Simulation summary

mBJ+SOC predicts that TlCaF3 (Pm-3m) has a theoretical band-gap energy of 5.83 eV.
r2SCAN predicts that ZnPd2In (P4/mmm) has a bulk modulus B of 145 GPa.